- InSiHS in No. 11: r²SCAN+rVV10 density 3.40 g/cm³, energy above competing phases 40 meV/atom, cohesive energy 3.53 eV/atom
- KLi4Bi2I in P4/mmm: r²SCAN+rVV10 density 4.47 g/cm³, energy above competing phases 169 meV/atom, cohesive energy 2.42 eV/atom
- Rb2BiInBr6 in No. 2: r²SCAN+rVV10 density 4.25 g/cm³, cohesive energy 2.86 eV/atom
- Ta2BeGe2 in P4/mbm: GGA-PBEsol density 11.31 g/cm³, states at Fermi level 0.49 per eV per atom
- LaAuSb2 in No. 129: r²SCAN+rVV10 density 9.23 g/cm³, energy above competing phases 30 meV/atom, cohesive energy 4.28 eV/atom, states at Fermi level 0.24 per eV per atom
- Cs4Te in Pm-3m: r²SCAN+rVV10 density 2.55 g/cm³, energy above competing phases 134 meV/atom, cohesive energy 1.74 eV/atom, states at Fermi level 0.37 per eV per atom
- Sr2Hf(CN2)4 in No. 53: r²SCAN density 3.47 g/cm³, energy above competing phases 5 meV/atom, cohesive energy 6.07 eV/atom
- BeZnSn2As4 in No. 82: r²SCAN density 5.35 g/cm³, energy above competing phases 6 meV/atom, cohesive energy 3.14 eV/atom
- SrTl in No. 221: r²SCAN density 7.22 g/cm³, energy above competing phases -59 meV/atom, cohesive energy 2.46 eV/atom, states at Fermi level 0.52 per eV per atom
- Cs3KHBr5 in No. 176: r²SCAN+rVV10 density 4.04 g/cm³, cohesive energy 3.00 eV/atom
- cubic TiS2 in No. 227: r²SCAN density 3.15 g/cm³, energy above competing phases 17 meV/atom, cohesive energy 5.01 eV/atom, states at Fermi level 0.03 per eV per atom; vs measured: TiS2 (CdI2 type, P-3m1): cohesive energy = 326.2 kcal/mol; TiS2 (P-3m1): density = 3.22 g/cm³ (approximate)
- AcHO in No. 216: r²SCAN+D4 density 8.00 g/cm³, energy above competing phases 10 meV/atom
- GaAsO4 in No. 82: r²SCAN density 3.57 g/cm³, energy above competing phases 15 meV/atom, cohesive energy 4.48 eV/atom; vs measured: GaAsO4 (hexagonal, P3121): density = 4.2 g/cm³
- NaLi2Sb in No. 44: r²SCAN density 3.26 g/cm³, energy above competing phases 35 meV/atom, cohesive energy 2.36 eV/atom
- SrAu2Bi2 in No. 11: GGA-PBE density 10.35 g/cm³, energy above competing phases 11 meV/atom, cohesive energy 3.01 eV/atom, states at Fermi level 0.27 per eV per atom
- Na2AuH6 in No. 225: r²SCAN density 4.37 g/cm³, energy above competing phases 138 meV/atom, cohesive energy 2.21 eV/atom, states at Fermi level 0.13 per eV per atom